Simulation summary

HSE06 hybrid DFT gives a Ga_Al-V_N pair in AlN (charge +2, spin 1/2, about Cs symmetry, nucleus: Al with 3 N at 1.82 Å, 3.63 Å from the atom with the most spin) (remark: the isotropic part lacks core polarization) an a_iso(²⁷Al) of -7.21 MHz and a b(²⁷Al) = (A∥ − A_iso)/2 of 2.18 MHz.

r2SCAN + T-matrix gives Li_Ga in GaN (charge -2) (remark: not checked against measurements; the defect's scattering is probably a little low; a charged defect's resonance can depend on the cell's size) a lowest phonon scattering resonance frequency (sharp or broad) from phase-shift analysis of 7.7 THz.

harmonic transition-state theory on r2SCAN+rVV10//rev-vdW-DF2 predicts that the reaction CH3OH* → CH3* + OH* on Mo(110) precovered with 1.7 PhEt per nm² (1.75 nm² cell, PhEt: ethylbenzene) (remark: the same calculation in rev-vdW-DF2 missed its lab check on clean surfaces' barriers; the search may have missed a lower arrangement of the layer) has a decadic logarithm of the forward rate coefficient in s⁻¹ at 200 °C of 3.7, a decadic logarithm of the forward rate coefficient in s⁻¹ at 300 °C of 5.5, a decadic logarithm of the forward rate coefficient in s⁻¹ at 400 °C of 6.7, a log10 kb (s⁻¹ per site, unit coverages) at 300 °C of -13.7 and a log10 of the unblocked reaction probability per gas-surface encounter at 300 °C (no blocking by the layer) of -4.8.

PBEsol on rescaled r2SCAN geometries gives a free-standing (110) nanofilm (thickness 0.62 nm) of cubic CoSi (P213) (12 atomic layers, both faces Si-terminated and cut 0.58 Å above the next Co/Si layer, with 3.7 H atoms/nm² adsorbed in an ordered layer on the top face, 300 K, current along [001]) (remark: not checked against measurements; functionals differ widely on its moments) a ballistic conductance normalised to width of 2.97 G₀/nm, a ballistic conductance per unit cross-sectional area of 0.371 ×10¹⁵ S/m², a specific ballistic conductance (G/A) divided by its bulk value of 4.91, a σ/σ_bulk in the constant relaxation time approximation with τ = τ_bulk of 4.65, a relative contribution of the majority spin channel to the total ballistic conductance of 51 % and a ballistic conductance normalised by that of the bare film for the same transport direction of 0.772.

PBE0-D3(BJ)//ωB97X-D3(BJ) predicts that the gas-phase protolysis NbH3Cp2 + HI → NbH2Cp2I + H2 (remark: the same calculation in ωB97M-V missed its lab check on transition metals' reaction enthalpies) has a reaction enthalpy ΔHr (298 K) of -96.2 kJ mol⁻¹.

transition-state theory on HSE06-D3(BJ)//r2SCAN+rVV10 predicts that the etch step (*O)3Si(CH3) + HCl(g) → (*O)3SiCl + CH4(g) (HCl replacing CH3) on α-cristobalite SiO2(101) surface with 4.9 single silanols/nm² (1.63 nm² cell) (remark: r2SCAN+rVV10 missed its lab check on barriers) has a log₁₀ of the surface reaction rate constant k (s⁻¹) from the adsorbed state at 25 °C of -23.7, a log₁₀ of the surface reaction rate constant k (s⁻¹) from the adsorbed state at 250 °C of -8.2 and a log₁₀ of the surface reaction rate constant k (s⁻¹) from the adsorbed state at 600 °C of 0.1.

rev-vdW-DF2 gives the band of the S-H stretch of weakly hydrogen-bonded SH2 bonded to Zn (the 4th highest in wavenumber of 4 such; one mode per cell) on zinc-blende ZnS(110), with one H2S for each top Zn, a third of them split into SH and H (1.2 nm² cell) an average length of the bonds undergoing the stretching vibration of 1.385 Å.

ωB97X-D3(BJ) gives the saddle point for the gas-phase TaBr3F2 + HF → TaBr2F3 + HBr protonolysis reaction (singlet path) a modulus of the imaginary frequency ω‡ of 698 cm^-1 and an overall charge on the first reactant's atoms by Hirshfeld (stockholder) partitioning of 0.03 e.

r2SCAN-D4/SMD//B3LYP-D4 with no outer waters and a literature proton hydration energy gives the aqueous half-reaction [Cu(C3H4N2)3(H2O)2]²⁺ + e⁻ ⇌ [Cu(C3H4N2)3]⁺ + 2 H2O (ligand, in any protonation state: imidazole) (remark: the same calculation in ωB97M-V/SMD missed its lab check; the method's mean absolute error on like measurements is 0.26 V) a standard reduction potential vs. SHE of 0.17 V.

HSE06 ΔSCF predicts that a Hf atom (bonded to 1 H at 1.90 Å and 6 O at 1.98 to 2.50 Å; bonded to the added H; 3.5 Å into the amorphous HfO2 from the interface) at interstitial H (charge -1; 2.9 Å into the amorphous HfO2 from the interface) in a stack of all-amorphous HfO2-on-SiO2 stack (remark: atoms' shifts narrowly missed their lab check; one small model of the interface; includes a wider rearrangement of the stack; the frozen core made Hf's shifts 21% too large in test molecules) has a Hf 4f binding energy shift relative to the average inside the defect-free amorphous HfO2 of -0.49 eV.

RPBE gives B diffusion along the coincidence-site-lattice interface between Rh(111) and N-terminated WC-structured TaN(0001) (matched at 16:13 surface cells, rotated by 13.9°, TaN strained by 1.5% and 1.5%) (remark: the same calculation in r2SCAN missed its lab check; an idealized interface) an excess energy of B on a substitutional site over the most favorable B configuration there of 0.00 eV and a ΔE(B_i) relative to the most stable B state there of 0.07 eV.

RPBE on rescaled rev-vdW-DF2 geometries gives B absorbed interstitially just under the Si-terminated ZrSi2(021) surface (axes c < a < b, 1.6 B atoms/nm², most stable site 2.58 to 5.16 Å deep) (remark: the same calculation in rev-vdW-DF2 missed its lab check on pure metals; metastable, as a structure with a displaced host atom lies lower) an E_abs(B) vs. BH3(g) − 3/2 H2(g) (exothermic if < 0) of 1.00 eV and a relative energy vs. surface B of 1.52 eV.

r2SCAN meta-GGA gives brittle cleavage on a (111) plane containing an interstitial oxygen layer in cubic CoSi2 (Fm-3m) (fluorite-type structure, 2.05 O per nm² or 1 per 4 primitive cells of the plane, neutral cell, cut between atomic planes 1.53 Å apart, with Si outermost on both sides) a rigid separation energy in the large-separation limit of 3.505 J m⁻².

HSE06//r2SCAN+rVV10 gives the reaction O(surface) + Cl2(g) → 2 Cl(surface) + 1/2 O2(g) on initially bare (110) surface of rutile GeO2 after exchanging 1.9 oxygen atoms per square nanometer for 2 chlorine atoms apiece (1.07 nm² cell) (remark: not checked against measurements; sensitive to the slab's thickness) an integral reaction energy at this coverage, averaged from zero coverage of -0.25 eV.

harmonic transition-state theory on r2SCAN+rVV10//rev-vdW-DF2 gives *SiCl2OH → *SiClOH + *Cl on Mo5Si3(110) (Si-terminated) (remark: the same calculation in rev-vdW-DF2 missed its lab check on barriers) a decadic logarithm of the forward rate coefficient in s⁻¹ at 200 °C of 7.0, a decadic logarithm of the forward rate coefficient in s⁻¹ at 300 °C of 8.1, a decadic logarithm of the forward rate coefficient in s⁻¹ at 400 °C of 8.8 and a log10 kb (s⁻¹ per site, unit coverages) at 300 °C of 3.4.

optB86b-vdW on r2SCAN geometries predicts that La_Mo in cubic Mo3Si (Pm-3n) (rich limits set by the pure elements or spontaneous vacancies, ignoring other compounds) (remark: not checked against measurements) has a La impurity formation energy in the Mo-rich limit, referenced to bulk La of 3.51 eV and a La impurity formation energy in the Si-rich limit, referenced to bulk La of 3.10 eV.

PBEsol ΔSCF on r2SCAN+rVV10 geometries gives a C atom (in C4H10N; bonded to 3 H and C; one of 2 alike) of reacted SiH2(NEt2)2 (split into C4H12NSi (on Si) and C4H10N (on Si)) on clean Si(100)-p(2×2) with buckled dimers (coverage 0.42 per nm²) (remark: its lab check passed, but had no case like this; other products may be lower) an EB(C 1s) (adsorbate-free surface E_vac = 0, calibrated to one experimental line) of 289.47 eV.

DFT-LDA gives AlN (wurtzite), Mg content 16.7% and Ge content 16.7% of cation sites (stress-free, one quasi-random Al32Mg8Ge8N48 cell, uniform polarization reversal through the layered hexagonal structure) (remark: not checked against measurements) a polarisation switching barrier of 216.8 meV per formula unit, an energy of the switched state referenced to the as-built state, dopants staying on the same sites of -2.4 meV per formula unit and a Ps along c (ΔP/2) of 134.0 μC cm⁻².

rev-vdW-DF2 gives decomposition of adsorbed Ru(CO)4 to adsorbed Ru(CO)3 and adsorbed CO on the Ru(0001) surface (remark: this method missed its lab check; a ligand is bound by another atom than usual; it probably has a faster way to split; an earlier saddle may be higher) an activation energy (Ea) relative to the adsorbed reactant state of 0.24 eV.

ωB97M-V/SMD//B3LYP-D4 predicts that the Si-H bond of Si(OH)3-H oxidized by aqueous H2O2 in the presence of F⁻ (3 further explicit waters, etchant at 1 mol/L, its parts already together, multistep oxidation) (remark: this method missed its lab check; probably too high, as this functional overestimates saddles with a long O-O bond) has an electronic energy of the second transition state relative to the separated reactants, H-O forms, Si-H breaks, O-O breaks and H transfer of 53.1 kJ mol⁻¹.

binary-encounter-Bethe (BEB) theory on G0W0 levels//ωB97X-D3(BJ) predicts that gaseous GaMe(O2CH) (name: (formato)(methyl)gallium) (remark: not checked against measurements) has an electron-impact TICS at 8 eV of 0.00188 Å², an electron-impact TICS at 10 eV of 0.241 Å², an electron-impact TICS at 12 eV of 0.565 Å², an electron-impact TICS at 15 eV of 1.54 Å², an electron-impact TICS at 20 eV of 3.84 Å² and an electron-impact TICS at 30 eV of 7.30 Å².

all-electron r2SCAN ΔSCF on r2SCAN+rVV10 geometries predicts that a C atom (bonded to 3 H and Ga; one of 3 alike) of gaseous trimethylgallium (GaMe3) (isolated molecule) (remark: its lab check passed, but lacked some of these elements) has a C 1s core-level shift with respect to C bound to 4 H atoms in gaseous CH4 of -1.27 eV.

r2SCAN molecular dynamics predicts that the recoil ejection of Cl from the surface of rearranged form of bare monoclinic HfO2(001), then modified (O replaced by 2 Cl: 2.8 per nm²) (kick along the outward normal to the Cl atom, which has 3 Cl-Hf bonds to the surface and lies 2.26 Å below the highest atom, 1.06 nm² cell at 0 K) (remark: not checked against measurements; the fragment may still share charge with the slab where its flight was stopped; from the kinematics of one elastic head-on hit from behind, so not a sputtering threshold) has a minimum incident He ion energy to reach the recoil threshold of 20.0 eV, a minimum incident Ne ion energy to reach the recoil threshold of 7.91 eV, a minimum incident Ar ion energy to reach the recoil threshold of 7.34 eV, a minimum incident Kr ion energy to reach the recoil threshold of 8.75 eV, a minimum incident Xe ion energy to reach the recoil threshold of 10.9 eV and a min. e-beam energy for threshold recoil of 107 keV.

r2SCAN+rVV10//rev-vdW-DF2 predicts that the reaction Ru(Me-amd)2(CO)2* → Ru(CH3NC(CH3)NCH2)(Me-amd)(CO)2* + H* on Ru/Si-terminated CsCl-type RuSi(110) (Me-amd: N,N'-dimethylacetamidinate) (remark: the same calculation in rev-vdW-DF2 missed its lab check; the barrier may be too low, as DFT didn't follow the whole path) has an activation energy (Ea) relative to the adsorbed reactant state of 1.07 eV and a TS energy vs. gas-phase reactant of -0.45 eV.